Relaxed structures from a DFT study of Pt(MeCp)Me3 adsorbed on β-Si3N4(0001) with 6.0 F and 6.0 NH per nm²

They can include metastable forms and reference structures, such as a clean host or a free molecule. Learned potentials proposed many of the starting structures, and made any amorphous part.

A slab (C9F9H43N60PtSi45), relaxed in r2SCAN+rVV10 with the first 60 atoms held:
167
Lattice="13.1581 0 0 -6.5791 11.3953 0 0 0 29" pbc="T T F"
H 10.907 0.976 5
H 6.859 1.361 5
H 1.971 1.461 5
H 4.328 4.775 5
H 0.28 5.159 5
H 8.55 5.26 5
H -2.251 8.573 5
H 6.859 8.957 5
H 1.971 9.058 5
H 4.546 1.866 5.36
H -0.657 2.727 5.36
H 9.268 3.005 5.359
H -2.033 5.664 5.36
H 5.922 6.525 5.36
H 2.689 6.803 5.359
H 4.546 9.463 5.36
H -0.657 10.323 5.36
H -3.89 10.602 5.359
N 8.772 0 6.197
Si 10.487 0.212 6.197
Si 7.731 1.379 6.197
Si 1.52 2.207 6.197
N -0.203 2.392 6.197
N 4.609 2.426 6.197
N 8.752 2.779 6.197
N 2.193 3.798 6.197
Si 3.908 4.011 6.197
Si 1.152 5.177 6.197
Si 8.099 6.006 6.197
N -1.97 6.225 6.197
N 6.376 6.191 6.197
N 2.173 6.577 6.197
N -4.386 7.597 6.197
Si -2.672 7.809 6.197
Si 7.731 8.975 6.197
Si 1.52 9.804 6.197
N -0.203 9.989 6.197
N 4.609 10.023 6.197
N -4.406 10.375 6.197
N 4.386 0 7.649
N 10.985 1.02 7.649
N 1.97 1.372 7.649
N 6.782 1.406 7.649
Si 5.059 1.591 7.649
Si -1.152 2.42 7.649
Si 9.251 3.586 7.649
N -2.193 3.799 7.649
N 4.406 4.818 7.649
N 0.203 5.205 7.649
N 8.549 5.171 7.649
Si -1.52 5.389 7.649
Si 5.427 6.218 7.649
Si 2.672 7.384 7.649
N 4.386 7.597 7.649
N -2.173 8.617 7.649
N 1.97 8.969 7.649
N 6.782 9.003 7.649
Si 5.059 9.188 7.649
Si -1.152 10.017 7.649
Si -3.908 11.183 7.649
N 8.772 0 9.105
Si 10.488 0.202 9.092
Si 7.738 1.386 9.092
Si 1.51 2.21 9.093
N -0.218 2.387 9.103
N 4.621 2.415 9.106
N 8.755 2.794 9.103
N 2.193 3.798 9.104
Si 3.91 3.999 9.094
Si 1.16 5.184 9.092
Si 8.087 6.01 9.092
N -1.958 6.215 9.102
N 6.359 6.184 9.105
N 2.177 6.593 9.105
N -4.387 7.597 9.103
Si -2.671 7.798 9.087
Si 7.738 8.984 9.093
Si 1.509 9.808 9.093
N -0.218 9.985 9.104
N 4.62 10.012 9.105
N -4.404 10.392 9.106
N 10.95 1.029 10.535
N 1.992 1.398 10.539
N 6.793 1.376 10.538
N 4.371 4.822 10.54
N 0.215 5.173 10.537
N 8.573 5.198 10.536
N -2.208 8.626 10.526
N 1.992 8.995 10.538
N 6.793 8.968 10.537
Si 5.075 1.589 10.575
Si -1.163 2.408 10.568
Si 9.246 3.605 10.566
Si -1.501 5.388 10.567
Si 5.415 6.201 10.573
Si 2.664 7.401 10.572
Si 5.077 9.184 10.571
Si -1.163 10.004 10.571
Si -3.916 11.198 10.576
N 4.385 -0.001 10.674
N -2.192 3.801 10.667
N 4.385 7.595 10.675
N -0.146 2.359 11.943
N 8.697 2.748 11.941
N 6.436 6.146 11.948
N -1.969 6.299 11.939
N 2.106 6.545 11.949
N -0.142 9.957 11.948
N 4.611 10.097 11.945
Si 10.466 0.231 11.981
Si 7.733 1.358 11.978
Si 1.54 2.218 11.983
N 4.606 2.492 11.954
Si 3.885 4.022 11.986
Si 1.147 5.149 11.983
Si 8.123 6.015 11.981
Si -2.7 7.826 11.962
Si 7.724 8.949 11.986
Si 1.545 9.82 11.981
N -4.471 10.34 11.951
N 8.774 0.004 12.132
N 2.191 3.798 12.137
N 8.769 7.596 12.132
H 4.605 1.954 12.815
H -0.614 2.587 12.811
H 9.132 3.036 12.809
H -1.953 5.775 12.805
H 5.971 6.387 12.814
H 2.562 6.816 12.811
H 4.65 9.579 12.814
H -0.601 10.252 12.804
H -4.028 10.617 12.821
F -2.233 8.677 13.22
F 10.927 1.071 13.256
F 2.02 1.399 13.26
F 6.79 1.351 13.259
F 4.341 4.872 13.256
F 0.186 5.133 13.258
F 8.628 5.2 13.257
F 6.757 8.916 13.252
F 2.04 9.004 13.26
H -2.169 11.092 14.053
H -0.192 8.301 14.57
H -2.662 6.802 14.938
H -3.956 8.772 15.016
C 4.493 0.089 15.073
H 5.423 0.649 15.169
H 3.651 0.757 15.253
H -4.452 10.451 15.343
C -0.413 8.444 15.616
H -1.554 5.663 15.71
C -3.989 9.56 15.772
C -2.172 6.549 15.88
H 0.963 10.115 16.206
C -1.336 7.679 16.378
Pt -2.065 9.918 16.41
C 0.209 9.395 16.489
H -2.949 6.287 16.597
H -4.597 9.227 16.615
H 2.716 0.264 17.308
C -1.303 8.169 17.72
C -2.931 11.262 17.709
C -0.335 9.222 17.782
H 4.34 0.692 17.886
H -1.873 7.774 18.547
H -3.137 10.748 18.649
H -0.08 9.796 18.66

A slab (C9F9H43N60PtSi45), relaxed in r2SCAN+rVV10 with the first 60 atoms held:
167
Lattice="13.1581 0 0 -6.5791 11.3953 0 0 0 29" pbc="T T F"
H 10.907 0.976 5
H 6.859 1.361 5
H 1.971 1.461 5
H 4.328 4.775 5
H 0.28 5.159 5
H 8.55 5.26 5
H -2.251 8.573 5
H 6.859 8.957 5
H 1.971 9.058 5
H 4.546 1.866 5.36
H -0.657 2.727 5.36
H 9.268 3.005 5.359
H -2.033 5.664 5.36
H 5.922 6.525 5.36
H 2.689 6.803 5.359
H 4.546 9.463 5.36
H -0.657 10.323 5.36
H -3.89 10.602 5.359
N 8.772 0 6.197
Si 10.487 0.212 6.197
Si 7.731 1.379 6.197
Si 1.52 2.207 6.197
N -0.203 2.392 6.197
N 4.609 2.426 6.197
N 8.752 2.779 6.197
N 2.193 3.798 6.197
Si 3.908 4.011 6.197
Si 1.152 5.177 6.197
Si 8.099 6.006 6.197
N -1.97 6.225 6.197
N 6.376 6.191 6.197
N 2.173 6.577 6.197
N -4.386 7.597 6.197
Si -2.672 7.809 6.197
Si 7.731 8.975 6.197
Si 1.52 9.804 6.197
N -0.203 9.989 6.197
N 4.609 10.023 6.197
N -4.406 10.375 6.197
N 4.386 0 7.649
N 10.985 1.02 7.649
N 1.97 1.372 7.649
N 6.782 1.406 7.649
Si 5.059 1.591 7.649
Si -1.152 2.42 7.649
Si 9.251 3.586 7.649
N -2.193 3.799 7.649
N 4.406 4.818 7.649
N 0.203 5.205 7.649
N 8.549 5.171 7.649
Si -1.52 5.389 7.649
Si 5.427 6.218 7.649
Si 2.672 7.384 7.649
N 4.386 7.597 7.649
N -2.173 8.617 7.649
N 1.97 8.969 7.649
N 6.782 9.003 7.649
Si 5.059 9.188 7.649
Si -1.152 10.017 7.649
Si -3.908 11.183 7.649
N 8.771 0 9.104
Si 10.488 0.201 9.093
Si 7.738 1.385 9.093
Si 1.51 2.212 9.088
N -0.218 2.386 9.102
N 4.622 2.416 9.106
N 8.756 2.793 9.103
N 2.194 3.799 9.103
Si 3.911 4 9.094
Si 1.161 5.185 9.092
Si 8.089 6.01 9.092
N -1.957 6.215 9.103
N 6.36 6.186 9.105
N 2.176 6.594 9.105
N -4.386 7.597 9.104
Si -2.669 7.8 9.093
Si 7.739 8.983 9.092
Si 1.508 9.808 9.094
N -0.22 9.984 9.106
N 4.621 10.012 9.105
N -4.402 10.391 9.104
N 10.951 1.026 10.537
N 1.994 1.397 10.527
N 6.794 1.374 10.539
N 4.37 4.826 10.538
N 0.215 5.17 10.536
N 8.574 5.196 10.535
N -2.205 8.623 10.538
N 1.99 8.997 10.54
N 6.794 8.971 10.538
Si 5.077 1.59 10.576
Si -1.163 2.404 10.566
Si 9.247 3.602 10.567
Si -1.501 5.384 10.566
Si 5.415 6.204 10.572
Si 2.662 7.403 10.573
Si 5.077 9.186 10.572
Si -1.162 10.004 10.576
Si -3.913 11.198 10.571
N 4.386 0.001 10.674
N -2.191 3.796 10.665
N 4.385 7.598 10.675
N -0.14 2.354 11.94
N 8.698 2.745 11.941
N 6.438 6.151 11.945
N -1.968 6.288 11.941
N 2.104 6.546 11.948
N 4.615 10.097 11.949
N -4.465 10.338 11.949
Si 10.466 0.23 11.983
Si 7.732 1.356 11.982
Si 1.547 2.223 11.965
N 4.611 2.499 11.952
Si 3.888 4.028 11.986
Si 1.148 5.151 11.981
Si 8.125 6.013 11.98
Si -2.691 7.817 11.978
Si 7.732 8.944 11.98
Si 1.541 9.818 11.986
N -0.146 9.959 11.955
N 8.774 0.002 12.136
N 2.193 3.801 12.132
N -4.384 7.592 12.132
H 4.631 1.977 12.821
H -0.604 2.604 12.805
H 9.128 3.037 12.81
H -1.936 5.767 12.809
H 5.971 6.377 12.814
H 2.546 6.828 12.814
H 4.622 9.567 12.811
H -0.61 10.234 12.815
H -3.978 10.586 12.804
F 2.046 1.393 13.226
F 10.932 1.07 13.258
F 6.785 1.356 13.26
F 4.343 4.882 13.253
F 0.189 5.12 13.256
F 8.622 5.195 13.256
F -2.228 8.637 13.26
F 6.776 8.92 13.258
F 2.048 8.998 13.256
H 4.167 0.111 14.027
H -5.798 11.119 14.566
H 0.549 2.529 15.027
C -2.075 11.266 15.042
H 2.948 2.784 15.07
H -1.977 10.184 15.14
H 5.476 0.335 15.202
H 4.671 2.447 15.371
C -5.548 11.194 15.613
C 3.671 2.433 15.809
H -0.909 2.113 15.931
C 0.176 2.219 16.006
H -4.696 9.175 16.09
Pt 3.114 0.542 16.405
C 0.796 0.934 16.436
C -4.981 10.161 16.427
H 0.391 3.02 16.714
H 3.662 3.102 16.672
H 5.493 1.324 17.301
C 4.721 0.66 17.689
C -4.858 10.659 17.744
C 1.238 0.613 17.755
H -1.434 11.06 17.829
H 4.369 1.046 18.647
H 1.17 1.261 18.616
H -4.453 10.126 18.59
